Computed values

rigid-ion Morse (force field) run on ordered Mg0.75Zn0.25O in Cmmm, orthorhombic, under biaxial strain of +2% in the (001) plane, other dimensions fixed finished: energy relative to the unstrained cell = 9.218 meV/atom, mean in-plane stress, positive in tension = 7.465 GPa
DFT (PBEsol) run on MgAl2Se4 in I-42m, tetragonal, +1.5% (001) biaxial strain finished: energy relative to the unstrained cell = 2.652 meV/atom, mean in-plane stress, positive in tension = 1.122 GPa
PET-OMat-S (machine-learned potential) run on Fe3Ga in Immm, +2% uniaxial strain along [010], other dimensions held finished: energy relative to the unstrained cell = 3.108 meV/atom, uniaxial stress, positive in tension = 4.054 GPa
r2SCAN meta-GGA run on Tl2PdHgCl6 in C2/m, monoclinic, +3% shear, axes [001] and [010] finished: energy relative to the unstrained cell = 0.625 meV/atom, shear stress = 0.230 GPa
r2SCAN+D3(BJ) run on LuScTe2BrCl in Pmm2, orthorhombic, -3% (001) biaxial strain finished: energy relative to the unstrained cell = 19.30 meV/atom, mean in-plane stress, positive in tension = -3.524 GPa
DFT (PBEsol) run on wurtzite CdS in P63mc, -0.75% uniaxial strain along [1-100] finished: energy relative to the unstrained cell = 0.251 meV/atom, uniaxial stress, positive in tension = -0.370 GPa
r2SCAN+D3(BJ)-ATM run on KSrRhF6 in P312, +1.5% biaxial strain in the (11-20) plane finished: energy relative to the unstrained cell = 1.273 meV/atom, mean in-plane stress, positive in tension = 0.823 GPa
MACE-MPA-0+D3(BJ) (machine-learned potential) run on Pb3SnO6 in R-3, rhombohedral, [11-20] axis strained uniaxially by -1% finished: energy relative to the unstrained cell = -4.065 meV/atom, uniaxial stress, positive in tension = 0.463 GPa
r2SCAN meta-GGA run on PdTl2F6 in Fm-3m, cubic, [110] axis strained uniaxially by -0.75% finished: energy relative to the unstrained cell = 0.062 meV/atom, uniaxial stress, positive in tension = -0.155 GPa
SevenNet-l3i5 (machine-learned potential) run on Sr2CN2F2 in P-3m1, trigonal, ε = +1% along [1-100], all other strain components zero finished: energy relative to the unstrained cell = 0.469 meV/atom, uniaxial stress, positive in tension = 0.863 GPa
Tersoff (force field) run on β-cristobalite SiO2 in I-42d, tetragonal, +3% (100) biaxial strain finished: energy relative to the unstrained cell = 12.84 meV/atom, mean in-plane stress, positive in tension = 4.263 GPa
PET-OMAD-S (machine-learned potential) run on SrPdAg4 in P-6m2, hexagonal, under biaxial strain of -3% in the (10-10) plane, other dimensions fixed finished: energy relative to the unstrained cell = 25.43 meV/atom, mean in-plane stress, positive in tension = -7.356 GPa
PET-OMAD-S (machine-learned potential) run on W2B in I4/mcm, +4.5% uniaxial strain along [100], other dimensions held finished: energy relative to the unstrained cell = 37.04 meV/atom, uniaxial stress, positive in tension = 20.77 GPa
PET-OMat-S (machine-learned potential) run on Ti2AlC in R-3m, -0.5% biaxial strain in the (11-20) plane finished: energy relative to the unstrained cell = 0.671 meV/atom, mean in-plane stress, positive in tension = -1.538 GPa
r2SCAN+D3(BJ) run on BiSeBr in P63mc, +1.5% biaxial strain in the (0001) plane finished: energy relative to the unstrained cell = 2.870 meV/atom, mean in-plane stress, positive in tension = 0.951 GPa
r2SCAN meta-GGA run on AlInWO6 in P312, trigonal, under biaxial strain of +2% in the (10-10) plane, other dimensions fixed finished: energy relative to the unstrained cell = 13.88 meV/atom, mean in-plane stress, positive in tension = 10.13 GPa
r2SCAN meta-GGA run on MgO in Fm-3m, +2% uniaxial strain along [001] finished: energy relative to the unstrained cell = 2.646 meV/atom, uniaxial stress, positive in tension = 4.902 GPa
MACE-MPA-0+D3(BJ) (machine-learned potential) run on R-Nb2O5 in C2/m, +2% uniaxial strain along [010], other dimensions held finished: energy relative to the unstrained cell = 4.616 meV/atom, uniaxial stress, positive in tension = 4.996 GPa
r2SCAN+D3(BJ) run on Zn6Te5S in Cm, monoclinic, under biaxial strain of +2% in the (001) plane, other dimensions fixed finished: energy relative to the unstrained cell = 7.137 meV/atom, mean in-plane stress, positive in tension = 2.046 GPa
EAM (force field) run on CuAl2-type Ta2Ni, -1.5% (001) biaxial strain finished: energy relative to the unstrained cell = 5.482 meV/atom, mean in-plane stress, positive in tension = -3.749 GPa
rVV10 run on SnTe in R-3m, rhombohedral, +1.5% (0001) biaxial strain finished: energy relative to the unstrained cell = 2.971 meV/atom, mean in-plane stress, positive in tension = 0.901 GPa
DFT (PBEsol) run on Cd3Hg3Se5Te in P3m1, trigonal, -0.5% (10-10) biaxial strain finished: energy relative to the unstrained cell = 0.246 meV/atom, mean in-plane stress, positive in tension = -0.290 GPa
MS0 run on TiIrZnAl in F-43m, -3% uniaxial strain along [111] finished: energy relative to the unstrained cell = 14.31 meV/atom, uniaxial stress, positive in tension = -10.32 GPa
DFT (PBEsol) run on monoclinic AlNbO4, [010] axis strained uniaxially by +3% finished: energy relative to the unstrained cell = 8.640 meV/atom, uniaxial stress, positive in tension = 7.754 GPa
r2SCAN+D3(BJ) run on YLu2F3Br6 in C2/m, monoclinic, [001] axis strained uniaxially by -1% finished: energy relative to the unstrained cell = 0.319 meV/atom, uniaxial stress, positive in tension = -0.366 GPa
SevenNet-l3i5 (machine-learned potential) run on Pt3Au2Cu in P-3m1, -1.5% uniaxial strain along [1-100], other dimensions held finished: energy relative to the unstrained cell = 3.324 meV/atom, uniaxial stress, positive in tension = -4.607 GPa
r2SCAN meta-GGA run on wurtzite SiC, ε = -4.5% along [0001], all other strain components zero finished: energy relative to the unstrained cell = 40.02 meV/atom, uniaxial stress, positive in tension = -28.13 GPa
PET-MAD-S 1.6 (machine-learned potential) run on Zr2Se in P63/mmc, +1% biaxial strain in the (11-20) plane finished: energy relative to the unstrained cell = 2.153 meV/atom, mean in-plane stress, positive in tension = 1.560 GPa
PET-OMat-S+D3(BJ) (machine-learned potential) run on 2H-WS2 in P63/mmc, +2.25% uniaxial strain along [11-20], other dimensions held finished: energy relative to the unstrained cell = 6.164 meV/atom, uniaxial stress, positive in tension = 4.842 GPa
DFT (PBEsol) run on ordered PbSnSe0.5Te1.5 in R3m, rhombohedral, -0.5% (0001) biaxial strain finished: energy relative to the unstrained cell = 0.337 meV/atom, mean in-plane stress, positive in tension = -0.342 GPa
DFT (PBEsol) run on RbHgScF6 in P312, trigonal, [11-20] axis strained uniaxially by +2.4% finished: energy relative to the unstrained cell = 0.955 meV/atom, uniaxial stress, positive in tension = 0.696 GPa
DFT (PBEsol) run on ordered ZnSn0.5Si0.5O3 in R3, rhombohedral, +3.6% (11-20) biaxial strain finished: energy relative to the unstrained cell = 26.05 meV/atom, mean in-plane stress, positive in tension = 11.15 GPa